Simulation summary

1. BaPbZrSnO6 in P4mm: PBE (remark: doubtful) hole conductivity effective mass (directional harmonic mean) 1.786 mₑ
2. CsMnH3 in Pm-3m: SevenNet-0 (machine-learned potential) Debye temperature from elastic wave velocities 357.3 K
3. Pd3Ir3GeSi2 in P-6: MACE-MPA-0 (machine-learned potential) GH 68.15 GPa, VRH-averaged elastic modulus E 184.9 GPa, C11 319.8 GPa, C12 185.2 GPa, C13 179.3 GPa, C33 239.8 GPa
4. SrCa3O4 in C2/m: MACE-MPA-0 (machine-learned potential) ΔEf -3.01 eV atom⁻¹
5. Cu2AlGaO4 in Imm2: r2SCAN+D4 (remark: doubtful) hole conductivity effective mass (directional harmonic mean) 4.181 mₑ
6. Ti7NiSi8 in Cm, biaxial ε∥ = +1.6%, (100) plane: PBEsol largest Si–ligand distance in the first coordination shell 2.842 angstrom, perpendicular strain ε⊥ along the (100) normal -1.180 %
7. Ca4HfN4 in P-1, biaxial ε∥ = +1%, (100) plane: r²SCAN unit cell dimension a 6.086 angstrom, unit-cell parameter b 6.170 angstrom, length of lattice vector c 9.360 angstrom, mass density 4.272 g/cm^3, mean nearest-neighbour distance 2.230 angstrom, shortest N–neighbor distance in the first coordination shell 2.052 angstrom
8. TiSiC2 in P3m1: MACE-MPA-0 (machine-learned potential) bulk modulus B 164 GPa
9. Sc2BC2 in I4/mmm: SevenNet-0 (machine-learned potential) V/N 11.9 A^3/atom
10. Cr2O3 in R-3c, +1% biaxial strain in the (10-10) plane: r2SCAN+rVV10 total magnetic moment per atom 0.00 Bohr magnetons per atom
11. chalcopyrite zinc silicon arsenide in I-42d: LDA hole conductivity effective mass (directional harmonic mean) 0.134 mₑ
12. La2LuAlO6 in R-3: PBE ΔEf -3.40 eV atom⁻¹
13. ScHf5 in P-62m, under 1 GPa: PBE unit cell dimension a 5.548 angstrom, length of lattice vector c 5.032 angstrom, mass density 11.60 g/cm^3, mean nearest-neighbour distance 3.118 angstrom, shortest Hf–neighbor distance in the first coordination shell 3.113 angstrom, largest Hf–ligand distance in the first coordination shell 3.259 angstrom
14. WGeSi in Cm: PBE DOS within ~0.2 eV of EF 0.150 states/eV per atom
15. AgMnGeO4 in P6_222: PBE+U ΔEf -1.60 eV atom⁻¹
16. Ba2ScTaO6 in Amm2, -0.5% uniaxial strain along [010]: PBE V/N 14.5 A^3/atom